When SrMg2Sb2 (P-3m1, No. 164) is calculated with r2SCAN meta-GGA, the magnetization M is 0.00 μB per atom.
We ran r2SCAN meta-GGA on Ra2AlNbO6 (Fm-3m, No. 225) and found that its magnetization M is 0.00 μB per atom.
We ran r2SCAN meta-GGA on AgMgCl3 (R-3, No. 148) and found that its magnetization M is 0.00 μB per atom.
When BiAlTeO6 (P312, No. 149) is calculated with r2SCAN+D4, the magnetization M is 0.00 μB per atom.
We ran r2SCAN meta-GGA on TlTmS2 (R-3m, No. 166) (remark: 4f moments left out) and found that its magnetization M is 0.00 μB per atom.
When EuNiGe2 (Cmcm, No. 63) is calculated with r2SCAN meta-GGA, the magnetization M is 0.00 μB per atom.
When K2Na5O2Br2Cl (I4/mmm) is calculated with r2SCAN meta-GGA, the magnetization M is 0.00 μB per atom.
When LiLa2Ru (Fm-3m, No. 225) is calculated with r2SCAN+rVV10, the magnetization M is 0.00 μB per atom.
When TlZnAsS3 (Cmce, No. 64) is calculated with r2SCAN+rVV10, the magnetization M is 0.00 μB per atom.
When 1T-TiSe2 (P-3m1) is calculated with rev-vdW-DF2, the magnetization M is 0.00 μB per atom.
When layered perovskite K2La2Ti3O10 is calculated with r2SCAN meta-GGA, the magnetization M is 0.00 μB per atom.
We ran r2SCAN+rVV10 on Ba2IrPtGa2 (P21, No. 4) and found that its magnetization M is 0.00 μB per atom.
We ran HSE06 hybrid DFT on Ca2(PF6)2ClF (P-1, No. 2) and found that its magnetization M is 0.00 μB per atom.
When SrSi (Pnma, No. 62) is calculated with r2SCAN meta-GGA, the magnetization M is 0.00 μB per atom.
When Pt6Tl2P (I4/mmm) is calculated with r2SCAN meta-GGA, the magnetization M is 0.00 μB per atom.
When NiGaSi (F-43m, No. 216) is calculated with r2SCAN meta-GGA, the magnetization M is 0.00 μB per atom.
We ran r2SCAN meta-GGA on LaRhSi3 (I4mm, No. 107) and found that its magnetization M is 0.00 μB per atom.
We ran r2SCAN meta-GGA on BiTaO4 (P-1, No. 2) and found that its magnetization M is 0.00 μB per atom.
We ran r2SCAN meta-GGA on Ca5Pd2Ge (Ima2, No. 46) and found that its magnetization M is 0.00 μB per atom.
When CsCl-type ThSe is calculated with r2SCAN meta-GGA, the magnetization M is 0.00 μB per atom.
We ran r2SCAN meta-GGA on TlLaO2 (P-3m1) and found that its magnetization M is 0.00 μB per atom.
We ran r2SCAN meta-GGA on SrRu2Si2 (I4/mmm, No. 139) and found that its magnetization M is 0.00 μB per atom.
We ran DFT (PBEsol) on Ag3SBr (Fmm2, No. 42) and found that its magnetization M is 0.00 μB per atom.
We ran r2SCAN+U on NaBa2MoO6 (Fm-3m, No. 225) and found that its magnetization M is 0.10 μB per atom.